Computed values

Crystal  Space group  System  Theory  Remark  Result
ordered Mg0.5Zn0.5O  Pmc2_1  point defect Ru_i, atomically ordered alloy  hybrid DFT (HSE06)  a lower state may be missing; less sure for a partly filled d or f shell; the host's gap may be too narrow; this method missed its lab check  transition level above valence band (+4/+3) 0.35 eV; transition level below conduction band (+4/+3) 3.52 eV; transition level above valence band (+3/+2) 1.11 eV; transition level below conduction band (+3/+2) 2.76 eV; transition level above valence band (+2/0) 3.15 eV; transition level below conduction band (+2/0) 0.72 eV
amorphous Ga-Zn oxide (Ga:Zn = 2:1)  -  O atom (bonded to 2 Ga and 1 Zn; 3.64 Å from the defect) (the lower in coupling of 2 such) at interstitial H (charge -1; as H on metal; nearest metals Zn at 1.6 Å, Ga at 1.9 Å, Ga at 2.9 Å, Ga at 2.9 Å and Ga at 3.0 Å)  LAK on r2SCAN geometries  such values missed their lab check; a learned potential made the glass; usually not the lowest form at this charge  quadrupole coupling C_Q of ¹⁷O 3.64 MHz
aqueous conversion of [Ba(C2H4O7P2)(H2O)4]²⁻ (distorted capped trigonal prismatic, singlet, ligand bound by 3 phosphoryl O, protonated at alcohol O) to [Ba(C2H4O7P2)(H2O)6]²⁻ (dodecahedral, singlet, ligand bound by 2 phosphoryl O, protonated at alcohol O)  -  balanced by liquid water; ligand, in any protonation state: 1-hydroxyethane-1,1-diphosphonate  PBE0-D3(BJ)/SMD//B3LYP-D4 with no outer waters  not checked against measurements  standard Gibbs energy change at 25 °C 12.5 kJ/mol
TiTaN2  I4_1/amd  one H atom captured by the Ta monovacancy, 1 N adjacent to H, one Ti atom relocated from its regular position to one of the Ta sites  DFT (r2SCAN)  not checked against measurements; the real crystal is probably full of vacancies, unlike this ideal one; the lone vacancy reconstructs, with one Ti atom moved from its own site to a site of Ta  binding energy of interstitial H to the vacancy (positive if they attract, without zero-point energy) 0.93 eV; binding energy of interstitial H to the vacancy (positive if they attract, with zero-point energy) 0.91 eV
reaction Ir(MeCp)(chd)* → Ir(cyclo[CH2CHCHCHCHCH])(MeCp)* + H* on Ir(211)  -  chd: 1,3-cyclohexadiene  harmonic transition-state theory on RPBE//rev-vdW-DF2  an adsorbate's ring lies on the surface, and has nearly left its metal; DFT didn't follow the whole path  log10 of the forward rate constant in s⁻¹ (200 °C) 2.1; log10 of the forward rate constant in s⁻¹ (300 °C) 4.0; log10 of the forward rate constant in s⁻¹ (400 °C) 5.2
amorphous indium-zinc oxide (1:2 In:Zn)  -  In atom (bonded to 5 O; 2.46 Å from the defect) at interstitial H (charge +1; as a hydroxyl; nearest metals Zn at 2.2 Å, In at 2.5 Å, In at 2.7 Å, Zn at 2.8 Å and Zn at 2.9 Å)  LAK on r2SCAN geometries  such values missed their lab check, which had only other elements; a learned potential made the glass  quadrupole coupling C_Q of ¹¹⁵In -94 MHz
Si/Ti-terminated Ti5Si3(0001) with adsorbed CH3F  -  -  optB88-vdW//rev-vdW-DF2  the same calculation in rev-vdW-DF2 missed its lab check on binding energies; the program warned about an electronic state  harmonic free energy of adsorption at 10 Pa (200 °C) 0.47 eV; harmonic free energy of adsorption at 10 Pa (300 °C) 0.69 eV; harmonic free energy of adsorption at 10 Pa (400 °C) 0.89 eV
monoclinic gallium sesquioxide  -  C_O-Va_O, O sites with 3 Ga ligands, mean bond length 1.91 Å, and 4 Ga ligands, mean bond length 2.01 Å, net spin moment 0 μB when the charge is +2 and 1 μB when it is +1, metastable geometry at charge +2  DD-r2SCAN  one charge is never the lowest (negative U); the host also self-traps holes; such values missed their lab check  emission width at 0 K (hole capture at charge +1) 0.53 eV
ZrSiO4  I41/amd  N on O's site, net spin 1 μB at charge +2 and 0 μB at charge +1, in a metastable form at charge +2  hybrid DFT (HSE06)  one charge is never the lowest (negative U); the same atoms are lower as another defect  transition level above valence band (+2/+1) 0.99 eV; transition level below conduction band (+2/+1) 5.47 eV
oxidative addition RhCl(PF3)(g) + HF(g) → RhHClF(PF3)(g)  -  -  ωB97M-V//ωB97X-D3(BJ)  -  Eckart tunneling factor at the highest transition state (100 °C, singlet path) 2.3; Eckart tunneling factor at the highest transition state (200 °C, singlet path) 1.6; Eckart tunneling factor at the highest transition state (300 °C, singlet path) 1.4; Eckart tunneling factor at the highest transition state (400 °C, singlet path) 1.3
the reaction Al(C2H5)3* → Al(C2H5)2* + C2H5* on Al-terminated γ-TiAl(110) precovered with 2.9 CH3CH(CH3)O per nm²  -  1.37 nm² cell  r2SCAN+rVV10//rev-vdW-DF2  the same calculation in rev-vdW-DF2 missed its lab check on clean surfaces' barriers; it may split as it lands; the saddle has no imaginary mode on a rigid slab; the slab's lower magnetic state isn't used  activation barrier from the adsorbed reactant 0.07 eV
protonolysis intermediate (PtF6 + HBr → PtBrF5 + HF, gas phase)  -  triplet, whose only reacting bonds are the old Pt-F and the new H-F  ωB97X-D3(BJ)  -  Pt-F distance (bond that the reaction breaks) 2.13 Å; Pt-F Mayer bond order (bond that the reaction breaks) 0.32; H-Br distance (bond that the reaction breaks) 4.98 Å; H-Br Mayer bond order (bond that the reaction breaks) 0.00; Pt-Br distance (bond that the reaction forms) 3.26 Å; Pt-Br Mayer bond order (bond that the reaction forms) 0.02
NbB2  P6/mmm  La migration by the vacancy mechanism, on Nb's site, paired with a vacancy of Nb  DFT (r2SCAN)  -  Bader charge of La (in the lowest state) 1.17 e; magnetic moment of La (in the lowest state) 0 μB; relaxation volume (in the lowest state) 8.8 Å³; shortest La-B distance (in the lowest state) 2.55 Å; shortest La-Nb distance (in the lowest state) 3.14 Å
gas-phase abstraction Cu(dmap)2 + OH → Cu(CH3N(CH3)CHCH(CH3)O)(dmap) + H2O  -  dmap: 1-dimethylamino-2-propoxide  PBE0-D3(BJ)//ωB97X-D3(BJ)  the same calculation in ωB97M-V missed its lab check on transition metals' reaction enthalpies  reaction enthalpy at 298 K -139.9 kJ/mol
wurtzite gallium(III) nitride  P6₃mc, hexagonal  substitutional Tc impurity at the Ga site, charge +2, spin 1, about C3v symmetry, nucleus: Tc with 4 N at 1.90 to 1.92 Å, part of the defect and with the most spin  r2SCAN on HSE06 geometries  transition-metal guests' couplings missed their lab check; the orbital term is left out, and may be large  isotropic ⁹⁹Tc hyperfine coupling a -242 MHz; axial ⁹⁹Tc hyperfine coupling b (A∥ = a + 2b) 9.44 MHz
bare, unpassivated (10-10) AlN  -  C atom (in CH3; bonded to 3 H, and to Al of the surface) of reacted AlMe2(OiPr) (split into C4H10AlO (on Al and N) and CH3 (on Al)), θ = 0.59 nm⁻²  HSE06 ΔSCF on r2SCAN+rVV10 geometries  not checked against measurements; other products may be lower  core-level C 1s binding-energy shift (relative to C bonded to 3 H and Al in gaseous AlMe2(OiPr)) -1.92 eV